First-principles data

| Compound | Case | Theory | Atoms-in-molecules (AIM) Bader charge of Sn [e] | net Bader charge of all ligands [e] | Δz(Sn), outward positive [Å] | Shortest bond distance from the Sn atom to the surface [Å] | Remaining surface coordination of the Sn atom, ligands excluded |
|---|---|---|---|---|---|---|---|
| SnF4(001) | top Sn atom (originally bonded to 6 F) carrying 1 C2H5 (the surface has 1 F fewer), 1.65 nm² cell | r2SCAN+rVV10 | 2.41 | -0.06 | 0.17 | 2.10 | 4 |